Computed values

DD-RSH-CAM gives Er on C's site in 3C-SiC (F-43m) (remark: this charge state isn't settled) a d_min(Er–C), q = +1 of 2.44 Å, an off-centre displacement of the Er atom at charge +1 of 0.91 Å, a d_min(Er–C), q = 0 of 2.44 Å and an off-centre displacement of the Er atom at charge 0 of 0.90 Å.
r2SCAN meta-GGA predicts that a substitutional Er dopant in C (#227) has a d_min(Er–C), q = +2 of 1.91 Å, an off-centre displacement of the Er atom at charge +2 of 0.34 Å, a d_min(Er–C), q = +1 of 1.90 Å, an off-centre displacement of the Er atom at charge +1 of 0.42 Å, a d_min(Er–C), q = 0 of 1.92 Å and an off-centre displacement of the Er atom at charge 0 of 0.31 Å.